DFT results

GGA-PBEsol run on orthorhombic iridium dinitride (space group Pnnm, #58) finished: electronic density of states near the Fermi level (within about 0.2 eV) = 0.358 states/eV per atom
r²SCAN+rVV10 run on monoclinic Pt2NiCu3 (space group C2/m, #12) finished: electronic density of states near the Fermi level (within about 0.2 eV) = 0.552 states/eV per atom
LDA (VWN) run on orthorhombic Rh3PtAl4 (space group Pmmm, #47) finished: electronic density of states near the Fermi level (within about 0.2 eV) = 0.263 states/eV per atom
r2SCAN meta-GGA run on ScNiGa (space group P-62m), +3% uniaxial strain along [1-100] finished: electronic density of states near the Fermi level (within about 0.2 eV) = 0.723 states/eV per atom, longitudinal stress in uniaxial tension (+) or compression (−) = 3.311 GPa
SOGGA11 run on L21 Ni2CuSn, +2% uniaxial strain along [110] finished: electronic density of states near the Fermi level (within about 0.2 eV) = 0.658 states/eV per atom, mean carrier speed at the Fermi energy = 5.189 10⁵ m/s, energy difference ΔE with respect to the unstrained lattice = 0.289 meV per atom, longitudinal stress in uniaxial tension (+) or compression (−) = 0.174 GPa
LAK run on hexagonal VNi3 (space group P63/mmc, #194) finished: electronic density of states near the Fermi level (within about 0.2 eV) = 0.797 states/eV per atom
GGA-PBEsol run on orthorhombic MnCo (space group Cmmm, #65) (remark: not the ground state; doubtful) finished: electronic density of states near the Fermi level (within about 0.2 eV) = 1.029 states/eV per atom, spin polarization ratio near the Fermi energy = 2.02 %, G_VRH = 138.8 GPa, Hill-averaged Young's modulus = 332.2 GPa, largest atomic spin magnetic moment = 1.982 Bohr magnetons, Poisson's ratio (Hill) = 0.197
SOGGA run on cubic VIrCoSn (space group F-43m, #216), on the lattice of MnIrCoSn finished: electronic density of states near the Fermi level (within about 0.2 eV) = 0.975 states/eV per atom, mean carrier speed at the Fermi energy = 1.595 10⁵ m/s, spin polarization ratio near the Fermi energy = 35.32 %, largest atomic spin magnetic moment = 1.369 Bohr magnetons
WC run on tetragonal Rh8Cu (space group I4/mmm, #139) finished: electronic density of states near the Fermi level (within about 0.2 eV) = 1.661 states/eV per atom
SOGGA11 run on MgScSi6 (space group P4/mmm) finished: electronic density of states near the Fermi level (within about 0.2 eV) = 0.345 states/eV per atom
DFT-LDA run on orthorhombic Ta5Al (space group Cmmm, #65), +2.25% uniaxial strain along [010], other dimensions held finished: electronic density of states near the Fermi level (within about 0.2 eV) = 0.988 states/eV per atom
mBEEF run on orthorhombic SbGa2NAs2 (space group Imm2, #44) finished: electronic density of states near the Fermi level (within about 0.2 eV) = 0.293 states/eV per atom
DFT-LDA run on tetragonal Ti5RuFe4 (space group P4/mmm, #123), +2.4% uniaxial strain along [110] finished: electronic density of states near the Fermi level (within about 0.2 eV) = 0.381 states/eV per atom
HSE06 hybrid DFT run on orthorhombic ZnSnSeTe (space group Amm2, #38) finished: electronic density of states near the Fermi level (within about 0.2 eV) = 0.300 states/eV per atom, mean carrier speed at the Fermi energy = 8.252 10⁵ m/s
DFT-LDA run on tetragonal Pt2NiAl3 (space group P-4m2, #115), at 16 GPa finished: electronic density of states near the Fermi level (within about 0.2 eV) = 0.462 states/eV per atom
vdW-DF run on ZrPt6Ag (space group P4/mmm) finished: electronic density of states near the Fermi level (within about 0.2 eV) = 0.861 states/eV per atom